DFT results

r2SCAN ΔSCF on r2SCAN+rVV10 geometries gives a C atom (bonded to 3 H and B) of intact adsorbed BMe3 on pristine TiN(100) (coverage 0.86 per nm²) (remark: not checked against measurements; the hole is probably overscreened in this small cell) a core-level C 1s binding-energy shift (relative to C bonded to 3 H and B in gaseous BMe3, after adding the adsorbate-free surface's work function) of -2.44 eV and a final-state (screening) part of the C 1s shift (relative to C bonded to 3 H and B in gaseous BMe3, after adding the adsorbate-free surface's work function) of -2.39 eV.
PBEsol ΔSCF on r2SCAN+rVV10 geometries gives a C atom (bonded to 3 H and O; one of 3 alike) of intact adsorbed Si(nPr)(OMe)3 on (-111)-oriented monoclinic HfO2 after surface hydroxylation (2.3 × 10¹⁴ terminal and 2.3 × 10¹⁴ bridging OH groups/cm²) (coverage 0.76 per nm²) (remark: not checked against measurements) a core-level C 1s binding-energy shift (relative to C bonded to 3 H and O in gaseous Si(nPr)(OMe)3, a mean over 3 such atoms) of -0.90 eV.
r2SCAN ΔSCF on r2SCAN+rVV10 geometries predicts that a C atom (in C12H15HfS; bonded to 3 H and C; one of 2 alike) of the adsorbed product of the step O-Hf(MeCp)2(OMe)* + H2S → O-Hf(MeCp)2(SH)* + MeOH (earlier: Hf(MeCp)2Me(OMe) binds at O-H and loses Me as CH4) on silanol-terminated SiO2 (α-cristobalite, (101) face) with 4.9 single ≡Si–OH sites per nm² (coverage 0.61 per nm²) (remark: not checked against measurements; the product may have lower forms) has a core-level C 1s binding-energy shift (relative to C bonded to 3 H and C in gaseous Hf(MeCp)2Me(OMe)) of -0.18 eV.
r2SCAN ΔSCF on r2SCAN+rVV10 geometries gives a C atom (bonded to H, 2 C and Ru; C-C 1.42 to 1.43 Å, C-Ru 2.22 Å; one of 3 alike) of intact adsorbed Ru(EtCp)2 on pristine RuAl(110) (coverage 1.00 per nm²) (remark: not checked against measurements; partly dissociated, with a bond stretched by over 18%; at best metastable, as a reacted form is lower; a charge-transfer final state, so the main line may lie higher) a core-level C 1s binding-energy shift (relative to C bonded to H, 2 C and Ru in gaseous Ru(EtCp)2, a mean over 3 such atoms, after adding the adsorbate-free surface's work function) of -0.23 eV and a final-state (screening) part of the C 1s shift (relative to C bonded to H, 2 C and Ru in gaseous Ru(EtCp)2, a mean over 3 such atoms, after adding the adsorbate-free surface's work function) of -2.10 eV.
HSE06 ΔSCF on r2SCAN+rVV10 geometries predicts that a C atom (in C2H5; bonded to 2 H and C, and to Si of the surface) of reacted AlEt3 (split into C4H10AlF (with F from the slab, on F) and C2H5 (on Si)) on β-Si3N4(0001) with 6.0 F and 6.0 NH per nm² (coverage 0.67 per nm²) (remark: not checked against measurements; other products may be lower) has a ΔBE(C 1s) vs. C bonded to 2 H, C and Al in AlEt3(g) of 0.03 eV.
PBEsol ΔSCF on r2SCAN+rVV10 geometries gives a C atom (in C2H6N; bonded to 3 H and N; C-N 1.45 Å) of the adsorbed product of the step Hf(NMe2)4 → Hf(NMe2)3* + NMe2* on clean (10-10) surface of wurtzite ZnO (coverage 0.75 per nm²) (remark: not checked against measurements; the product may have lower forms) a core-level shift of C 1s, referenced to C bonded to 3 H and N in isolated Hf(NMe2)4, mean of 8 such atoms of -0.98 eV.
r2SCAN ΔSCF on r2SCAN+rVV10 geometries gives a C atom (in C12H33HfN4, which has no bond to the surface; bonded to 2 H, N and C; C-N 1.50 Å, C-C 1.51 Å; one of 3 alike) of reacted Hf(NEtMe)4 (turned into C12H33HfN4 (with H from the slab, with no bond to the surface)) on H/Ru(0001) (1 ML, fcc hollow) (coverage 0.63 per nm²) (remark: not checked against measurements; other products may be lower; the hole is probably overscreened in this small cell) a core-level C 1s binding-energy shift (relative to C bonded to 2 H, N and C in gaseous Hf(NEtMe)4, after adding the adsorbate-free surface's work function) of 0.86 eV and a final-state (screening) part of the C 1s shift (relative to C bonded to 2 H, N and C in gaseous Hf(NEtMe)4, after adding the adsorbate-free surface's work function) of -1.44 eV.
HSE06 ΔSCF on r2SCAN+rVV10 geometries predicts that a C atom (bonded to 3 H and N; one of 8 alike) of intact adsorbed Ti(NMe2)4 on (-111)-oriented monoclinic ZrO2 after surface hydroxylation (4.5 × 10¹⁴ OH/cm² in bridging sites) (coverage 0.75 per nm²) (remark: not checked against measurements; a bond of the surface opens) has a shift of the C 1s binding energy relative to C bonded to 3 H and N in gaseous Ti(NMe2)4, mean over 8 alike atoms of -0.85 eV.
HSE06 ΔSCF on r2SCAN+rVV10 geometries predicts that a C atom (in a molecule with no bond to the surface; bonded to 2 H, N and C) of intact adsorbed BuNH2 on OH/H-terminated Si(100)-(2×1) (one of each per dimer, all OH on the same side of the dimer row) (coverage 0.85 per nm²) (remark: not checked against measurements; the surface is metastable, as it has a lower form) has a core-level C 1s binding-energy shift (relative to C bonded to 2 H, N and C in gaseous BuNH2) of -0.83 eV.
r2SCAN ΔSCF on r2SCAN+rVV10 geometries gives a C atom (bonded to O and Ru) of intact adsorbed tricarbonyl(1,3-cyclohexadiene)ruthenium on bare Cu(111) (coverage 1.14 per nm²) (remark: not checked against measurements; partly dissociated, with a bond stretched by over 18%; at best metastable, as a reacted form is lower) a core-level C 1s binding-energy shift (relative to C bonded to O and Ru in gaseous Ru(chd)(CO)3, after adding the adsorbate-free surface's work function) of -1.79 eV and an initial-state part of the C 1s shift (relative to C bonded to O and Ru in gaseous Ru(chd)(CO)3, after adding the adsorbate-free surface's work function) of 0.63 eV.
r2SCAN ΔSCF on r2SCAN+rVV10 geometries gives a C atom (bonded to H, 2 C and Hf, and to Ti of the surface) of intact adsorbed HfCp(NMe2)3 on clean C54 TiSi2(001) surface (coverage 0.64 per nm²) (remark: not checked against measurements; the thin slab distorts; the surface is metastable, as it has a lower form; partly dissociated, with a bond stretched by over 18%; at best metastable, as a reacted form is lower) a core-level C 1s binding-energy shift (relative to C bonded to H, 2 C and Hf in gaseous HfCp(NMe2)3, after adding the adsorbate-free surface's work function) of -1.81 eV, an initial-state part of the C 1s shift (relative to C bonded to H, 2 C and Hf in gaseous HfCp(NMe2)3, after adding the adsorbate-free surface's work function) of 0.85 eV and a final-state (screening) part of the C 1s shift (relative to C bonded to H, 2 C and Hf in gaseous HfCp(NMe2)3, after adding the adsorbate-free surface's work function) of -2.66 eV.
r2SCAN ΔSCF on r2SCAN+rVV10 geometries gives a C atom (bonded to 3 H and Al; C-Al 1.97 Å) of intact adsorbed AlMe2Cl on AlN(10-10) surface with every topmost Al capped by one NH2 and every topmost N by one H (coverage 1.08 per nm²) (remark: not checked against measurements) a C 1s XPS chemical shift vs. gas-phase Al(CH3)2Cl (its C bonded to 3 H and Al) of -2.31 eV, a ΔEIS(C 1s) vs. C bonded to 3 H and Al in gaseous AlMe2Cl of -1.10 eV and a final-state (screening) contribution to the C 1s core-level shift relative to C bonded to 3 H and Al in gaseous AlMe2Cl of -1.21 eV.
HSE06 ΔSCF on r2SCAN+rVV10 geometries predicts that a C atom (in C2H5; bonded to 3 H and C; 2.7 Å above the adsorbate-free surface's top heavy atom) of reacted AlEt3 (split into C2H5Al (on Ga and N) and 2 × C2H5 (on Ga)) on pristine GaN(10-10) (coverage 1.01 per nm²) (remark: not checked against measurements; other products may be lower) has a ΔEB(C 1s) relative to C bound to 3 H and C in the free Al(C2H5)3 molecule of -1.15 eV.
PBEsol ΔSCF on r2SCAN+rVV10 geometries gives a C atom (bonded to 2 O and C, and to O of the surface) of intact adsorbed acetic acid on hydroxylated α-Al2O3(1-102), with 4.1 terminal OH and 4.1 bridging OH per nm² (coverage 0.82 per nm²) (remark: not checked against measurements; a bond of the surface opens) a C 1s binding energy shift relative to C bonded to 2 O and C in gas-phase AcOH of -0.72 eV.
PBEsol ΔSCF on r2SCAN+rVV10 geometries gives a C atom (bonded to H and 2 C, and to Ga of the surface) of intact adsorbed MgCp2 on pristine GaAs(110) (coverage 0.74 per nm²) (remark: not checked against measurements; partly dissociated, with a bond stretched by over 18%) a ΔBE(C 1s) vs. C bonded to H, 2 C and Mg in MgCp2(g) of -1.02 eV.
PBEsol ΔSCF on r2SCAN+rVV10 geometries predicts that a C atom (bonded to 2 H and 2 C; one of 2 alike) of intact adsorbed BuSH on bare NiSi(010), in the setting Pnma, whose b is the shortest axis (coverage 0.89 per nm²) (remark: not checked against measurements; the thin slab distorts; the surface is metastable, as it has a lower form; at best metastable, as a reacted form is lower; the hole is probably overscreened in this small cell) has a core-level C 1s binding-energy shift (relative to C bonded to 2 H and 2 C in gaseous BuSH, the lower in binding energy of 2 such, after adding the adsorbate-free surface's work function) of -0.95 eV.
PBEsol ΔSCF on r2SCAN+rVV10 geometries gives a C atom (bonded to H and 2 C, and to 2 W of the surface; one of 2 alike) of intact adsorbed aniline on clean W(110) (coverage 0.88 per nm²) (remark: not checked against measurements) a core-level C 1s binding-energy shift (relative to C bonded to H and 2 C in gaseous aniline, C-C 1.39 Å, the higher in binding energy of 2 such, after adding the adsorbate-free surface's work function) of -0.53 eV.